Computed values

TiNbCAs (P6₃mc) by r²SCAN → bulk resistivity times mean free path along the axis where the product is largest 35.7 ×10⁻¹⁶ Ω m²
K₂Cu₃As₄O₁₂ (C2/m) by r²SCAN → me* along b 2.8 m_0, conduction-band effective mass at 3° from the a axis 14 m_0